First-principles data

Formula; Symmetry; Case; Functional; Remark; Result
free-standing (011) slab of polar orthorhombic (Pca21) Hf₀.₅Zr₀.₅O₂ with 8 cation layers; -; polar axis along [001], Hf and Zr ordered in alternate layers, 1×2 supercell, OH⁻ and H⁺ adsorbed on the positive and negative faces respectively, 1 of each per 75 Å²; r²SCAN+rVV10; not checked against measurements; interlayer spacing between cation layers 7 and 8 (numbered from the positively polarized surface) 1.529 Å
hydroxylated m-ZrO₂(1̄11) surface (4.5 bridging OH/nm²); -; "reaction [C4H8O]H* + Hf(NMe2)4 → [C4H8O]Hf(NMe2)3* + HNMe2 (Hf(NMe2)4 = tetrakis(dimethylamido)hafnium) at a full inhibitor layer of butanal (bound by butanal + H* → C4H9O*; 3.0 per nm²), less one molecule per cell,, simulation cell cross-section 1.33 nm²"; rev-vdW-DF2//r²SCAN+rVV10; "not checked against measurements; the separated products may be too high"; overall energy change of reaction from isolated reactants to isolated products -0.96 eV
bare ruthenium(0001); -; "reaction [CHO2]* + Ru(tmm)(CO)3 → [CHO2]Ru(tmm)(CO)2* + CO (Ru(tmm)(CO)3 = tricarbonyl(trimethylenemethane)ruthenium) at a full inhibitor layer of HCOOH (bound by HCOOH → CHO2* + ½ H2; 7.6 per nm²), less one molecule per cell,, simulation cell cross-section 1.57 nm²"; r²SCAN+rVV10; "not checked against measurements; from a constrained structure, not a true saddle"; "energy of the transition state with respect to the separated reactants 1.89 eV; activation energy from the adsorbed state 2.73 eV"
Si₃N₄ in non-crystalline form; -; one Kr atom, at the TS, bottleneck of one cell, ring = 7 Si + 7 N, d(bottleneck center–nearest atom) = 1.59 Å in the unperturbed host, guest–host d_min = 2.48 Å for Kr···N; r²SCAN+rVV10; "a learned potential made the glass; bonds of the glass change"; "harmonic vibrational frequency of the guest's highest mode with the glass atoms frozen 260 cm-1; rigid-host harmonic frequency ω of guest mode 2 (in descending order of frequency) 130 cm-1"
β1-NiZn; P4/mmm; averaged over orientations, single crystal with fully diffuse surfaces; RPBE + a Boltzmann size-effect model; "not checked against measurements; its bulk resistivity comes from a calculation that missed its lab check"; "thin-film resistivity at 295 K and 5 nm thickness 15.3 μΩ·cm; thin-film resistivity at 295 K and 10 nm thickness 10.3 μΩ·cm; thin-film resistivity at 295 K and 20 nm thickness 7.55 μΩ·cm; thin-film resistivity at 295 K and 50 nm thickness 5.77 μΩ·cm"
polar o-HfO₂ with 3.12% of the cations replaced by Sn; -; fully relaxed (zero stress), one Hf₃₁SnO₆₄ SQS realization, single ferroelectric domain, Voigt axes 1 ∥ long lattice vector and 3 ∥ P counted from fluorite; r²SCAN+rVV10; not checked against measurements; "piezoelectric modulus e33 -1.49 C/m2; piezoelectric modulus e31 -1.75 C/m2; piezoelectric modulus e32 -1.49 C/m2; piezoelectric modulus e15 -0.27 C/m2; piezoelectric modulus e24 0.60 C/m2"
Si–Si bond cleavage in the SiGe cluster model Si(GeH₃)₂(OH)-SiH₃ by OH⁻ in aqueous solution; -; 3 extra explicit H2O, [etchant] = 1 M, associative pathway; ωB97M-V/C-PCM//B3LYP-D4; this method missed its lab check; "Gibbs free energy of association of the separated reactants into the reactant complex at 25 °C -16.8 kJ mol⁻¹; Gibbs energy of activation Δ‡G for TS1 measured from the isolated reactants (formation of the Si-O bond, 25 °C) 30.7 kJ mol⁻¹; G(first intermediate, adduct) − G(separated reactants) at 25 °C -7.5 kJ mol⁻¹; free energy of the second transition state (Si–Si bond breaking) with respect to the isolated reactants at 25 °C 10.7 kJ mol⁻¹; relative free energy of the bond-cleaved second intermediate bearing a new group on its center (25 °C, sum of isolated reactants set to zero) -9.1 kJ mol⁻¹; Gibbs free energy of TS3 (H transfer) relative to the separated reactants at 25 °C -6.7 kJ mol⁻¹"
the reaction Mo(N(CH3)2)4(g) + 2 NH3(g) → Mo(s) + 2 CH3NCH2(g) + 4 CH3NH2(g); -; -; rev-vdW-DF2; this method missed its lab check, putting depositions too far uphill; "reaction energy without zero-point or thermal corrections 1.17 eV; ΔG at 200 °C with each gas at 1 bar -1.35 eV; ΔG at 300 °C with each gas at 1 bar -1.85 eV; ΔG at 400 °C with each gas at 1 bar -2.34 eV"